{"formula": "Hf3TaFe4", "sg": "P4/mmm", "xc": "PBEsol+DMFT", "largest long-lived d-shell local moment in the paramagnetic state [μ_B]": 0.498, "max. d-shell μ_inst [μ_B]": 1.748, "quasiparticle mass enhancement factor m*/mb": 1.653}
{"formula": "CdFe2O4", "sg": "I41/amd", "case": "F_i^0, 28 atoms per supercell", "xc": "PBEsol+DMFT", "largest long-lived d-shell local moment in the paramagnetic state [μ_B]": 4.731, "max. d-shell μ_inst [μ_B]": 4.755}
{"formula": "CrPt2Al", "sg": "P4/mmm", "case": "neutral Pt vacancy, 32-atom cell", "xc": "PBEsol+DMFT", "largest long-lived d-shell local moment in the paramagnetic state [μ_B]": 4.084, "max. d-shell μ_inst [μ_B]": 4.208}
{"formula": "Cs3MnI5", "sg": "I4/mcm", "xc": "PBEsol+DMFT", "largest long-lived d-shell local moment in the paramagnetic state [μ_B]": 4.846, "max. d-shell μ_inst [μ_B]": 4.861}
{"formula": "FeNi14Si", "sg": "P4/mmm", "case": "Va_Ni^0 (site 3 of 5), 32 atoms per supercell", "xc": "PBEsol+DMFT", "largest long-lived d-shell local moment in the paramagnetic state [μ_B]": 2.488, "max. d-shell μ_inst [μ_B]": 2.727}
{"formula": "La4Ni3O8", "sg": "I4/mmm", "xc": "PBEsol+DMFT", "largest long-lived d-shell local moment in the paramagnetic state [μ_B]": 0.479, "max. d-shell μ_inst [μ_B]": 1.056}
{"formula": "Ta2SnO6", "sg": "C2/c", "case": "Cr_Ta, substituted fraction x = 1/8", "xc": "PBEsol+DMFT", "largest long-lived d-shell local moment in the paramagnetic state [μ_B]": 2.684, "max. d-shell μ_inst [μ_B]": 2.928}
{"formula": "B2 VRu", "case": "Mn_V, Mn doping level: 12.5%", "xc": "PBEsol+DMFT", "largest long-lived d-shell local moment in the paramagnetic state [μ_B]": 3.728, "max. d-shell μ_inst [μ_B]": 3.868}
{"formula": "Cr3Co", "case": "thin (001)-oriented layer, parent-cubic {110} orientation, thickness of about 8 Å, with replacement of the outermost cobalt by copper", "xc": "PBEsol+DMFT", "largest long-lived d-shell local moment in the paramagnetic state [μ_B]": 2.769, "max. d-shell μ_inst [μ_B]": 3.282}
{"formula": "L21 MnCo2Al", "xc": "PBEsol+DMFT", "largest long-lived d-shell local moment in the paramagnetic state [μ_B]": 3.191, "max. d-shell μ_inst [μ_B]": 3.424}
{"formula": "Mg2RhBiO6", "sg": "R3", "xc": "PBEsol+DMFT", "largest long-lived d-shell local moment in the paramagnetic state [μ_B]": 0.000, "max. d-shell μ_inst [μ_B]": 1.146}
{"formula": "Ta2Cr2MoFe", "sg": "C2/m", "xc": "PBEsol+DMFT", "largest long-lived d-shell local moment in the paramagnetic state [μ_B]": 0.745, "max. d-shell μ_inst [μ_B]": 1.990, "quasiparticle mass enhancement factor m*/mb": 1.410}
{"formula": "VCo2Ga", "sg": "Fm-3m", "xc": "PBEsol+DMFT", "largest long-lived d-shell local moment in the paramagnetic state [μ_B]": 0.557, "max. d-shell μ_inst [μ_B]": 1.820, "quasiparticle mass enhancement factor m*/mb": 1.956}
{"formula": "Mn4CuAl5", "sg": "P4/mmm", "xc": "PBEsol+DMFT", "largest long-lived d-shell local moment in the paramagnetic state [μ_B]": 2.514, "max. d-shell μ_inst [μ_B]": 2.932}
{"formula": "Pd3AgO6", "sg": "Cmmm", "xc": "PBEsol+DMFT", "largest long-lived d-shell local moment in the paramagnetic state [μ_B]": 0.023, "max. d-shell μ_inst [μ_B]": 1.137, "quasiparticle mass enhancement factor m*/mb": 1.011}
{"formula": "L12 CrPd3", "sg": "Pm-3m", "case": "neutral H interstitial, 32-atom cell", "xc": "PBEsol+DMFT", "largest long-lived d-shell local moment in the paramagnetic state [μ_B]": 4.394, "max. d-shell μ_inst [μ_B]": 4.475}
{"formula": "Cr2Pd2C", "case": "thin (10-11)-oriented layer, ca. 7 Å thick, in the ordered crystal's own setting, outermost Cr sites occupied by Ti", "xc": "PBEsol+DMFT", "largest long-lived d-shell local moment in the paramagnetic state [μ_B]": 0.405, "max. d-shell μ_inst [μ_B]": 1.990, "quasiparticle mass enhancement factor m*/mb": 1.276}
{"formula": "Fe3Ge", "sg": "Pm-3m", "case": "Ru_Ge, substituted fraction x = 1/8", "xc": "PBEsol+DMFT", "largest long-lived d-shell local moment in the paramagnetic state [μ_B]": 1.765, "max. d-shell μ_inst [μ_B]": 2.314}
{"formula": "gupeiite (Fe3Si)", "case": "Cu_Si, Cu doping level: 25%", "xc": "PBEsol+DMFT", "largest long-lived d-shell local moment in the paramagnetic state [μ_B]": 2.292, "max. d-shell μ_inst [μ_B]": 2.581}
{"formula": "Fe5Co7", "sg": "P3m1", "case": "Ru substituting for Fe (site 5 of 5), 20% Ru", "xc": "PBEsol+DMFT", "largest long-lived d-shell local moment in the paramagnetic state [μ_B]": 1.331, "max. d-shell μ_inst [μ_B]": 2.213}
{"formula": "Ba3Hf2MoO9", "sg": "P-3m1", "case": "Va_Ba^0 (site 2 of 2), 30 atoms per supercell", "xc": "PBEsol+DMFT", "largest long-lived d-shell local moment in the paramagnetic state [μ_B]": 1.681, "max. d-shell μ_inst [μ_B]": 2.119}
{"formula": "Ni2SiO4 spinel", "case": "Pd_Ni, substituted fraction x = 1/8", "xc": "PBEsol+DMFT", "largest long-lived d-shell local moment in the paramagnetic state [μ_B]": 1.884, "max. d-shell μ_inst [μ_B]": 1.914}
{"formula": "V4In2CN", "sg": "P-3m1", "case": "P_N, substituted fraction x = 1/4", "xc": "PBEsol+DMFT", "largest long-lived d-shell local moment in the paramagnetic state [μ_B]": 0.347, "max. d-shell μ_inst [μ_B]": 1.883}
{"formula": "Fe13SnGe2", "sg": "P4/mmm", "xc": "PBEsol+DMFT", "largest long-lived d-shell local moment in the paramagnetic state [μ_B]": 2.454, "max. d-shell μ_inst [μ_B]": 2.670}